formula & case & theory & remark & result \\
\hline
bare Cu(111) & reaction Mo(PhEt)2 → Mo(PhEt)* + PhEt* (Mo(PhEt)2 = bis(ethylbenzene)molybdenum), 1.48 nm² cell, gas at 10 Pa & transition-state theory on optB88-vdW//r2SCAN+rVV10 & r2SCAN+rVV10 missed its lab check on sticking probabilities; a by-product's leaving isn't counted; a structure isn't fully relaxed; crowded by its periodic images; the adsorbed molecule is an ion; the path was followed in a higher electronic state; the product can fall back, so it assumes a further step that takes 1 s; the saddle covers only part of the step & log10 of the net rate per site in s⁻¹, ignoring competing reactions (150 °C) -5.1; log10 of the net rate per site in s⁻¹, ignoring competing reactions (250 °C) -1.8; log10 of the net rate per site in s⁻¹, ignoring competing reactions (350 °C) -1.6; log10 of the net rate per site in s⁻¹, ignoring competing reactions (450 °C) -3.0 \\
a-SiO2 with a surface OH coverage of 4.1 per nm² & reaction OH* + Si(OH)(OtBu)3 → C12H27O4Si* + H2O (Si(OH)(OtBu)3 = tris(tert-butoxy)(hydroxy)silane) at a full inhibitor layer of (dimethylamino)trimethylsilane (bound by SiMe3(NMe2) + H* → SiC3H9* + C2H7N; 2.8 per nm²), at a gas pressure of 10 Pa, in a 1.45 nm² simulation cell & transition-state theory on ωB97M-V//r2SCAN+rVV10 & not checked against measurements; one patch of a glass that a learned potential made; the slab has a lower form; with estimated vibrations & log10 of the net rate per site in s⁻¹, ignoring competing reactions (150 °C) -24.5; log10 of the net rate per site in s⁻¹, ignoring competing reactions (250 °C) -20.4; log10 of the net rate per site in s⁻¹, ignoring competing reactions (350 °C) -17.6 \\
a-Al2O3 with a surface OH coverage of 7.2 per nm² & reaction MoF6 → MoF5* + F* at a full inhibitor layer of (dimethylamino)trimethylsilane (bound by SiMe3(NMe2) + H* → SiC3H9* + C2H7N; 2.7 per nm²), at a gas pressure of 10 Pa, in a 1.11 nm² simulation cell & transition-state theory on r2SCAN+rVV10 & not checked against measurements; one patch of a glass that a learned potential made; the slab has a lower form; with estimated vibrations & log10 of the net rate per site in s⁻¹, ignoring competing reactions (250 °C) -17.5; log10 of the net rate per site in s⁻¹, ignoring competing reactions (400 °C) -13.9 \\
bare Ru(0001) surface & reaction Rh(acac)3 → C15H20O6Rh* + H* (by C-H scission; Rh(acac)3 = tris(acetylacetonato)rhodium) at a full inhibitor layer of aniline (bound by aniline → C6H6N* + ½ H2; 1.9 per nm²), at a gas pressure of 10 Pa, in a 1.57 nm² simulation cell & transition-state theory on r2SCAN+rVV10 & not checked against measurements; assumes that the H is carried off; with estimated vibrations & log10 of the net rate per site in s⁻¹, ignoring competing reactions (150 °C) 2.1; log10 of the net rate per site in s⁻¹, ignoring competing reactions (250 °C) 0.6; log10 of the net rate per site in s⁻¹, ignoring competing reactions (350 °C) -0.4 \\
a-HfO2 with a surface OH coverage of 6.7 per nm² & reaction O-[C8H11O2Si]* + HfCp(NMe2)3 → O-Hf(C5H5)(NMe2)2* + [C8H11O2Si]NMe2* (HfCp(NMe2)3 = (cyclopentadienyl)tris(dimethylamido)hafnium) at a full inhibitor layer of trimethoxy(phenyl)silane (bound by SiPh(OMe)3 + H* → SiC8H11O2* + CH4O; 2.5 per nm²), less one molecule per cell,, at a gas pressure of 10 Pa, in a 1.19 nm² simulation cell & transition-state theory on HSE06-D3(BJ)//r2SCAN+rVV10 & not checked against measurements; a spectator ligand has slipped on or left its metal; an unconfirmed saddle; one patch of a glass that a learned potential made; other bonds change too; the product can fall back, so it assumes a further step that takes 1 s; the reference layer relaxed to a lower form; with estimated vibrations & log10 of the net rate per site in s⁻¹, ignoring competing reactions (150 °C) -27.3; log10 of the net rate per site in s⁻¹, ignoring competing reactions (250 °C) -25.4; log10 of the net rate per site in s⁻¹, ignoring competing reactions (350 °C) -24.2 \\
TiN(111):NH (one NH in each N site of the next layer to grow) & reaction N-H* + HfCp(NMe2)3 → N-Hf(NMe2)3* + CpH (HfCp(NMe2)3 = (cyclopentadienyl)tris(dimethylamido)hafnium), at a gas pressure of 10 Pa, in a 0.93 nm² simulation cell & transition-state theory on r2SCAN+rVV10 & this method missed its lab check on sticking probabilities; crowded by its periodic images; with estimated vibrations & log10 of the net rate per site in s⁻¹, ignoring competing reactions (150 °C) -22.0; log10 of the net rate per site in s⁻¹, ignoring competing reactions (250 °C) -18.8; log10 of the net rate per site in s⁻¹, ignoring competing reactions (350 °C) -16.7; log10 of the net rate per site in s⁻¹, ignoring competing reactions (450 °C) -15.1 \\
(NH2 + H)/Si(100)-(2×1) (1 NH2 and 1 H per dimer, all NH2 on the same side of the row) & reaction Si-H* + HfCp(NMe2)3 → Si-Hf(C5H5)(NMe2)2* + HNMe2 (HfCp(NMe2)3 = (cyclopentadienyl)tris(dimethylamido)hafnium), at a gas pressure of 10 Pa, in a 1.18 nm² simulation cell & transition-state theory on r2SCAN+rVV10 & this method missed its lab check on sticking probabilities; a lower path may exist; with estimated vibrations & log10 of the net rate per site in s⁻¹, ignoring competing reactions (150 °C) -6.3; log10 of the net rate per site in s⁻¹, ignoring competing reactions (250 °C) -6.1; log10 of the net rate per site in s⁻¹, ignoring competing reactions (350 °C) -5.9; log10 of the net rate per site in s⁻¹, ignoring competing reactions (450 °C) -5.8 \\
hydroxylated monoclinic ZrO2(-111), with 4.5 bridging OH per nm², carrying the product of O-H* + Ru(cymene)(chd) → O-Ru(cymene)(chd·H)* & reaction Ru(cymene)(chd·H)* + H2 → Ru(chd·H)(H2)* + cymene (with the co-reactant's H-H bond parted), at a gas pressure of 10 Pa, in a 1.33 nm² simulation cell & transition-state theory on r2SCAN+rVV10 & not checked against measurements; a higher saddle may lie on the way; a lower path may exist; the adsorbed product is no minimum; the saddle covers only part of the step & log10 of the net rate per site in s⁻¹, ignoring competing reactions (150 °C) -12.7; log10 of the net rate per site in s⁻¹, ignoring competing reactions (250 °C) -8.6; log10 of the net rate per site in s⁻¹, ignoring competing reactions (350 °C) -5.8; log10 of the net rate per site in s⁻¹, ignoring competing reactions (450 °C) -3.9 \\